r²SCAN+rVV10 predicts that KInSe in Pmn21 (gap: HSE06, wavelength: 589, thickness: 500) has a theoretical Kane energy parameter of the lowest vertical band-to-band transition of 2.07 eV.
r²SCAN+rVV10 predicts that NaGaSb4 in F222, orthorhombic has a theoretical Kane energy parameter of the lowest vertical band-to-band transition of 0.71 eV.
r²SCAN+U predicts that epsilon-Fe2O3 has a theoretical Kane energy parameter of the lowest vertical band-to-band transition of 0.00 eV, a theoretical absorption onset relative to the band gap of 0.22 eV, an optical anisotropy Δn (589 nm) of 0.054 and an index of refraction at 589 nm of 2.72. Experiment gives Fe2O3 (hematite, R-3c) a size of the birefringence of 0.28 (at 589 nm, uniaxial negative) and a refractive index of 3.22 (at 589 nm).